With r2SCAN, with a core hole, we obtain for BaLa2NiO5 (space group P-421m) (element: O) a mean O 1s binding energy with a core hole of 529.24 eV and a range of the O 1s binding energies over the sites of 0.23 eV.
Calculations on keatite (SiO$_{2}$) (element: O) with r2SCAN, with a core hole yield a mean O 1s binding energy with a core hole of 529.56 eV and a range of the O 1s binding energies over the sites of 0.06 eV.